Simulation summary

wurtzite aluminum nitride (P63mc, no. 186), Al-site Sn, charge 0, spin 1/2, about Cs symmetry, nucleus: N with 4 Al at 1.89 to 1.90 Å, 3.49 Å from the atom with the most spin by DD-PBE0 on HSE06 geometries (remark: this charge is never the stable one) => isotropic ¹⁴N hyperfine coupling a 7.11 MHz, axial ¹⁴N hyperfine coupling b (A∥ = a + 2b) 0.51 MHz, quadrupole coupling eQVzz/h of ¹⁴N -0.08 MHz, net spin on the atom (in its Voronoi cell) 0.015 electrons